Calculated properties

Q: What does DFT (r2SCAN) give for Tl4OBr2 in #11?
A: The net magnetic moment μ is 0.0 Bohr magnetons per atom.

Task: estimate the r²SCAN+rVV10 result for YOI in P4/nmm.
Answer: avg. intralayer hole eff. mass 0.51 m_0

Task: estimate the hybrid DFT (HSE06) result for the beryllium sulfide BeS in #136.
Answer: formation energy -1.1 eV per atom
As measured, BeS (F-43m) has a formation enthalpy of -234 kJ/mol (298 K).

Task: estimate the r²SCAN+rVV10 result for the sodium thallium oxide NaTlO in #166.
Answer: net magnetic moment μ 0.0 Bohr magnetons per atom